First-principles data

Formula  Symmetry  Case  Functional  Field gradient Vzz at As [10²¹ V/m²]  Asymmetry η of the gradient at As  Quadrupole coupling of ⁷⁵As [MHz]  Quadrupole resonance frequency of ⁷⁵As [MHz]
RhAsO  Pca21, orthorhombic  element: As  DFT-PBE  23.38  0.16  175.8  88.3